First-principles data

MgCo (Fd-3m), Cu substituting for Co (site 1 of 2), 1 in 12 / HISS / density of states within about 0.4 eV of the Fermi level: 0.297 states/eV per atom / spin polarisation near the Fermi level: -1.07 % / net spin moment of the cell: 21.15 μB / largest spin moment on one atom: 2.026 μB
L10 NiPt (No. 123), Ni-site As, x_As = 6.25% / PBEsol+DMFT / largest lasting moment of a d shell in the paramagnet: 0.380 μB / largest instantaneous moment of a d shell: 1.067 μB
BiInO3 (Pnma), (001) surface, 11.2 Å film / PBEsol / surface energy: 0.83 J/m2
orthorhombic perovskite potassium metaniobate, K-site Cs, 1 in every 6 substituted / r2SCAN / substitution energy: 1.38 eV
MgScTaO5 (Amm2), F substituting for O (site 2 of 6), 1 in 30 / DD-PBE0 / theoretical widest gap near the Fermi level: 4.634 eV / theoretical gap between filled and empty levels: 1.616 eV / net spin moment of the cell: 1 μB / largest spin moment on one atom: 0.346 μB
Cd4HgS2Se3 (No. 160) / BLYP (remark: doubtful: it includes the strain energy of another functional's geometry) / formation energy: -0.60 eV/atom
GaAl7P8 (P3m1), neutral P vacancy (site 4 of 8), 64-atom cell / N12 (remark: doubtful: the moment doesn't fit the electron count, so bands are partly filled on this k-mesh) / theoretical widest gap near the Fermi level: 0.668 eV / theoretical gap between filled and empty levels: 0.000 eV
(11-20) Hf4Sb2AsP surface (No. 164), 3.8 Å thick film / HISS (remark: doubtful) / work function: 4.56 eV
(100) Ca2CdBi2 surface (No. 36), 4.7 Å thick film / HSE06 / theoretical smallest direct gap: 1.110 eV
Mg2AlGa3O8 (No. 8) / r2SCAN / mean distance from Al to its 4 nearest neighbours: 1.909 Å / mean distance from Ga to its 4 nearest neighbours: 1.941 Å
Hf3ZrO8 (I-42m), In substituting for Hf (site 2 of 2), 1 in 12 / HSE06 / theoretical widest gap near the Fermi level: 5.816 eV / theoretical gap between filled and empty levels: 0.000 eV
Mg2ZnO3 (Ama2), (010) surface, 7.9 Å film / LDA / ionization energy: 6.07 eV
Ti6Al7 (No. 166) / r2SCAN+D3(BJ)-ATM / density of states within about 0.4 eV of the Fermi level: 0.568 states/eV per atom
(110) WPt2Ge3 surface (No. 26), 10.1 Å thick film / r2SCAN / mean distance to the nearest neighbour: 2.484 Å / distance between the film's outermost nuclei: 9.944 Å / shortest distance between two atoms: 2.455 Å
(010) RbAgHgSe2 surface (No. 12), 8.8 Å thick film / LDA / electron affinity: 3.03 eV
Ga5Al3Se4S4 (No. 156) / r2SCAN+D3(BJ) / theoretical widest gap near the Fermi level: 1.227 eV / theoretical gap between filled and empty levels: 1.227 eV
CrRh4Ga3 (No. 166) / PBEsol / density of states within about 0.4 eV of the Fermi level: 0.551 states/eV per atom / spin polarisation near the Fermi level: 56.74 % / largest spin moment on one atom: 2.777 μB
LiTaCoAl (No. 216) / TASK / hole mass (harmonic mean over directions): 0.429 m_e
AgCuNiSn (P21/m), (010) surface, 6.5 Å film / PBEsol (remark: doubtful) / density of states within about 0.2 eV of the Fermi level: 0.477 states/eV per atom
(010) Mg2CdTe3 surface (No. 9), 13.7 Å thick film / PBEsol / surface energy: 0.32 J/m2
Cs2KCdF6 (No. 12) / HSE06 / density of states within about 0.4 eV of the Fermi level: 0.528 states/eV per atom
MgHgS2 (Cm), (010) surface, 4.1 Å film / HSE06 / mean distance to the nearest neighbour: 2.395 Å / distance between the film's outermost nuclei: 2.561 Å / shortest distance between two atoms: 2.363 Å
ZrTe3 (P21/m), sheet, 2 layers / rVV10 (remark: doubtful) / cleavage energy: 0.39 J/m2
(11-20) LaNiSb surface (No. 194), 8.7 Å thick film / PBEsol / theoretical smallest direct gap: 0.308 eV
TaCuAl6 (No. 123), Cu-site Mn, 1 in every 4 substituted / optB88-vdW (remark: doubtful: it includes the strain energy of another functional's geometry) / substitution energy: -1.29 eV
Ba2NH (barium hydride nitride) (No. 164), (11-20) facet, 9.6 Å thick film / SCAN / electron affinity: 1.01 eV
Ba5Pt2In (No. 69), In-site Ge, 1 in every 4 substituted / HSE06 / density of states within about 0.4 eV of the Fermi level: 0.575 states/eV per atom
La2Co3NiSi4 (No. 115), neutral vacant Co site (site 1 of 3), supercell size: 30 atoms, reference: pure elements / r2SCAN+rVV10 (remark: doubtful: it includes the strain energy of another functional's geometry) / formation energy: 1.61 eV
Pd3CuGa2 (C2/c), Ag substituting for Cu, 1 in 4 / BEEF-vdW / density of states within about 0.4 eV of the Fermi level: 0.263 states/eV per atom
Cd4Hg4S5Te3 (Pm), Sb substituting for Cd (site 1 of 4), 1 in 8 / r2SCAN / theoretical gap between filled and empty levels: 0.000 eV
(001) Co2PdNi6 surface (No. 12), 21.3 Å thick film / SevenNet-l3i5 (machine-learned potential) / surface energy: 2.75 J/m2
Ti4Al3 (No. 65), neutral vacant Al site, 28-atom cell, Al-rich growth conditions / PBEsol / formation energy: 2.54 eV